Calculated properties

r²SCAN+rVV10 gives the reaction N-H* + SiH2Me2 → N-SiHMe2* + H2 (first ligand exchange) on (0001) surface of β-Si3N4 covered with NH2 (6.0 nm⁻²) and NH (6.0 nm⁻²) (computational cell spanning 1.50 nm^2) a ΔZPE (adsorbed reactants → transition state) of -0.12 eV, a zero-point energy correction to the transition-state energy relative to the separated reactants of -0.09 eV, a vibrational zero-point contribution to the adsorption energy ΔE_ads in the pre-reaction complex of 0.04 eV and a change in zero-point energy from isolated reactants to isolated products of -0.19 eV.

r²SCAN+rVV10 predicts that the reaction O-SiMe(OMe)2* + H2O → O-SiMe(OH)(OMe)* + MeOH (co-reactant's ligand exchange; following O-H* + SiMe(OMe)3 → O-SiMe(OMe)2* + MeOH; the grafted Si is bonded to one O of the surface) on α-cristobalite SiO2(101) slab with 4.9 single Si–OH groups per square nanometer of surface (computational cell spanning 1.63 nm^2) has a ΔZPE (adsorbed reactants → transition state) of -0.08 eV, a zero-point energy correction to the transition-state energy relative to the separated reactants of 0.04 eV, a vibrational zero-point contribution to the adsorption energy ΔE_ads in the pre-reaction complex of 0.12 eV and a change in zero-point energy from isolated reactants to isolated products of 0.05 eV.